Computed values

PET-MAD-S 1.6 (machine-learned potential) predicts that Sc2InN3 (#12) (C2/m order with 50% unlike pairs) has an E_rel (reference: C2/m ordering, 44% unlike pairs) of 7.410 meV atom⁻¹.
PW91 predicts that TiWTa2 (C2/m) (C2/m order with 67% unlike pairs) (remark: doubtful: it includes the strain energy of another functional's geometry) has an E_rel (reference: C2/m ordering, 44% unlike pairs) of -8.535 meV atom⁻¹.